Compound & Space group & System & Theory & Defect formation enthalpy ΔHf [eV] \\
\hline
TiMoCo6 & P-6m2 & neutral point defect Ti_Co (site 2 of 2), 24-atom supercell, referenced to the pure elements & DFT-PBE & 0.3 \\